compound & symmetry & system & theory & remark & result \\
\hline
tetragonal AgPdSrSi$_{2}$(100) slab & I$\bar{4}$m2 & d$_{slab}$ = 8.7 Å & hybrid DFT (HSE06) & - & mean density of states in a window of roughly ±0.2 eV centred on E$_{F}$ 0.426 states/eV per atom \\
Y3ZnGa3Ge2 & P-62m & (10-10) surface, 12.2 Å film & hybrid DFT (HSE06) & - & mean density of states in a window of roughly ±0.2 eV centred on E$_{F}$ 0.283 states/eV per atom \\
rhombohedral GaAgMgBa(11$\bar{2}$0) slab & R3m & d$_{slab}$ = 9.4 Å & TM & - & mean density of states in a window of roughly ±0.2 eV centred on E$_{F}$ 0.492 states/eV per atom \\
orthorhombic Zr$_{3}$GeO(100) slab & Cmcm & d$_{slab}$ = 7.0 Å & DFT (PBEsol) & - & mean density of states in a window of roughly ±0.2 eV centred on E$_{F}$ 0.752 states/eV per atom \\
V5Sn & Cmmm & - & v2-sregTM & - & mean density of states in a window of roughly ±0.2 eV centred on E$_{F}$ 0.915 states/eV per atom \\
tetragonal AlPtLaSi$_{2}$(100) slab & I4mm & d$_{slab}$ = 13.0 Å & BEEF-vdW & - & mean density of states in a window of roughly ±0.2 eV centred on E$_{F}$ 0.323 states/eV per atom \\
GaNi$_{2}$Hf$_{2}$ & - & (101) thin film, ≈12-Å-thick layer with the outermost Ni substituted by Pt, indices in the ordered crystal's lattice basis & DFT (PBEsol) & - & mean density of states in a window of roughly ±0.2 eV centred on E$_{F}$ 0.680 states/eV per atom \\
cubic MnWTa$_{2}$(110) slab & Fm$\bar{3}$m & d$_{slab}$ = 8.8 Å & DFT (PBEsol) & - & mean density of states in a window of roughly ±0.2 eV centred on E$_{F}$ 0.882 states/eV per atom; spin polarization P close to the Fermi level -7.34 %; maximum local spin moment 1.955 μ_B \\
Pt5P2 & C2/c & (001) surface, 3.7 Å film & r2SCAN+SOC & doubtful & mean density of states in a window of roughly ±0.2 eV centred on E$_{F}$ 0.530 states/eV per atom \\
La2SbTe3 & P4/nmm & (100) surface, 11.1 Å film & DFT-LDA & - & mean density of states in a window of roughly ±0.2 eV centred on E$_{F}$ 0.483 states/eV per atom \\
Zr4Mn & I4/m & (100) surface, 11.7 Å film & vdW-DF-C09 & - & mean density of states in a window of roughly ±0.2 eV centred on E$_{F}$ 1.090 states/eV per atom \\
Y2Cu2O5 & C2/m & - & DFT (r2SCAN) & - & mean density of states in a window of roughly ±0.2 eV centred on E$_{F}$ 0.282 states/eV per atom \\